DD-PBE0 gives the point defect As_S in Cd3SSe2 (Cc, #9) (1-in-6 replacement) (remark: doubtful) a theoretical widest gap near the Fermi level of 0.552 eV.

HSE gives CaHBr2 (P-1) a theoretical widest gap near the Fermi level of 6.415 eV and a theoretical gap between filled and empty levels of 6.415 eV.